First-principles data

| crystal | space group | case | theory | remark | result |
|---|---|---|---|---|---|
| Hf2Zr4Ru5Pt2 (001) surface | #139 | slab: large | BEEF-vdW, on RPBE's structures | - | H adsorption energy (BEEF-vdW) -0.26 eV; BEEF-vdW-computed energy of adsorption for OH 0.07 eV; hydrogen adsorption energy minus OH adsorption energy calculated with the BEEF-vdW functional -0.32 eV |
| Li4CaZn (110) surface | #65 | - | RPBE | on the LiCa side of (110), next to Ca and Li | dissociation barrier of adsorbed N2 (RPBE) 1.01 eV |